amorphous indium gallium zinc oxide with an atomic ratio of In:Ga:Zn = 2:1:3, Ga atom (with a share of the trapped electrons; neighbours O at 1.85, 1.95 and 1.98 Å; nearest metal In at 2.66 Å; 2.41 Å from the defect) at interstitial H (charge -1; as a hydroxyl; nearest metals Zn at 2.4 Å, Ga at 2.4 Å, In at 2.6 Å, In at 2.8 Å and Zn at 3.0 Å)
functional: r²SCAN
remark: such values missed their lab check; a learned potential made the glass; metals trap two of the electrons, and in HSE06 such forms are almost never as stable as charge +1
quadrupole coupling C_Q of ⁷¹Ga: 25.5 MHz
field-gradient asymmetry η: 0.76

hydroxylated α-Al$_{2}$O$_{3}$(0001) surface with 15.3 bridging OH groups per nm², band of the O-H stretch of weakly hydrogen-bonded OH bonded to two Al (the highest in wavenumber of 3 such; 2 modes per cell) at the reacting site after the step Ru(dmbd)(CO)3 → Ru(dmbd)(CO)2* + CO (dmbd = 2,3-dimethylbutadiene), simulation cell of 1.4 nm²
functional: r2SCAN+rVV10
remark: not checked against measurements; the product may have lower forms
infrared intensity (per cell, field normal to the surface): 62 km/mol

atomic H adsorbed on Al-terminated RuAl(100) precovered with 13.6 H per nm², A = 1.61 nm²
functional: optB88-vdW//rev-vdW-DF2
remark: the same calculation in rev-vdW-DF2 missed its lab check on clean surfaces
formation energy (against H2(g)): -0.30 eV

bilayer of MoSSe (S-Mo-Se from the bottom) over MoSSe (Se-Mo-S from the bottom) along the sliding path from AbA BcB to AbA CaC, 8 GPa pressure applied perpendicular to the layers, first letter is the lowest site, anion sites in capitals
functional: LDA
remark: not checked against measurements
energy of a shear domain wall (Frenkel-Kontorova model): 1.957 eV/nm
energy of a tensile domain wall (Frenkel-Kontorova model): 3.128 eV/nm
width of a tensile domain wall (Frenkel-Kontorova model): 3.00 nm

a bilayer of GaSe-type Ga2SeTe (Se-Ga-Ga-Te from the bottom) on GaSe-type Ga2SeTe (Te-Ga-Ga-Se from the bottom) sliding from AbbA BccB to AbbA CaaC stacking, sites lettered from the bottom, anions in capitals
functional: r2SCAN+rVV10
remark: not checked against measurements
lattice constant (fixed at the lone layer's): 3.914 Å
magnitude of the electrostatic potential step across a lone GaSe-type Ga2SeTe layer on this lattice: 0.357 V
change in the electrostatic potential step (vacuum above minus below): 19.3 mV
switchable 2D polarization (half the magnitude of the change in the vertical dipole per area): 0.085 pC/m
interlayer binding energy: 14.74 meV/Å²
sliding barrier: 17.80 meV per unit cell

amorphous indium gallium zinc oxide with an atomic ratio of In:Ga:Zn = 2:3:1, O atom (bonded to 1 In and 3 Ga at 1.91 to 2.18 Å), defect-free, melt-quenched sample 8
functional: r²SCAN
remark: such values missed their lab check; a learned potential made the glass
quadrupole coupling C_Q of ¹⁷O: -2.82 MHz
field-gradient asymmetry η: 0.31

the gas-phase reaction Hf(CH3O)(MeCp)2(CH3) + SiH3NHSiH3 → Hf(N(SiH3)2)(CH3O)(MeCp)(CH3) + MeCpH, second reactant: a molecular model of an imide bridge; surface modeled: silicon nitride; MeCpH: 1-methylcyclopentadiene
functional: ωB97X-D3(BJ)
reaction entropy at 298 K and 1 bar: 33.0 J/(mol K)

a-InGaZnO$_{4}$ (low density, 4.75 g/cc), In atom (neighbours O at 2.09, 2.19, 2.21, 2.32, 2.34 and 2.37 Å; nearest metal Ga at 3.02 Å; 4.75 Å from the defect) at an O vacancy holding one H (charge 0; as H on metal; the missing O was bonded to 2 In, 1 Ga and 1 Zn; nearest metals In at 1.9 Å, In at 2.5 Å, Zn at 2.6 Å, Ga at 2.9 Å and Zn at 3.4 Å)
functional: HSE06 on r2SCAN geometries
remark: a learned potential made the glass; it may ionize in a larger cell; this form is never the stable one in HSE06
net s spin on the atom (in its PAW sphere): 0.008 electrons
net p spin on the atom (in its PAW sphere): 0.001 electrons
net d spin on the atom (in its PAW sphere): 0.000 electrons

Hf_Ga near the a-HfO$_{2}$/a-InGaZnO$_{4}$ interface, 6.1 Å into the amorphous InGaZnO4 from interface 1, at a site bonded to 4 O, Fermi level at the VBM of amorphous InGaZnO4, against hcp Hf and α-Ga
functional: r²SCAN
remark: one site in one model; not checked against measurements
formation energy (charge +1): -6.02 eV

fluorinated bixbyite Y$_{2}$O$_{3}$(111) surface (3.1 bridging F/nm²), O atom (in ClMoO2; bonded to Mo) of reacted MoO2Cl2 (split into ClMoO2 (on O and Y) and Cl (on Y)), coverage 0.52 × 10¹⁴ cm⁻²
functional: r2SCAN ΔSCF on r2SCAN+rVV10 geometries
remark: its lab check passed, but had no case like this; other products may be lower
initial-state part of the O 1s shift (relative to the substrate's own line): 2.40 eV

neutral complex [Ga(NO$_{3}$)$_{3}$(H$_{2}$O)$_{3}$] in water, octahedral, singlet, ligand bound by 3 O; ligand, in any protonation state: nitrate
functional: ωB97M-V/SMD//B3LYP-D4 with no outer waters
HOMO energy: -10.950 eV
LUMO energy (may be a diffuse state): 0.357 eV
continuum solvation energy: -150.6 kJ/mol
dipole moment: 12.73 D

gaseous MnCpI
functional: ωB97X-D3(BJ)
dipole moment: 3.34 D